First-principles data

Formula	Case	Theory	Remark	Electron barrier height for polarization directed away from the interface [eV]	E_C − E_F at the interface that the polarisation points towards [eV]	p-type Schottky barrier with polarisation pointing away from the interface [eV]	Hole SBH at the interface on the head side of the polarization vector [eV]
(0001)-oriented wurtzite Al0.67Sc0.33N between short-circuited nitrogen-terminated TaN(111) electrodes	8 cation planes thick, ordered alloy with zigzag chains of the rarer cation, rock-salt TaN strained to fit the film, abrupt single-domain model	PBEsol in Quantum ESPRESSO on r2SCAN+rVV10 geometries	the same calculation in HSE06 missed its lab check; the electrode is strained by up to 5.4%; an electrode reconstructed	1.14	1.07	1.72	1.79
(0001)-oriented wurtzite AlN between short-circuited silicon-terminated NiSi2(001) electrodes	8 cation planes thick, fluorite-type NiSi2 strained to fit the film, abrupt single-domain model	PBEsol on r2SCAN+rVV10 geometries	the same calculation in HSE06 missed its lab check; an electrode reconstructed	1.18	1.85	3.07	2.40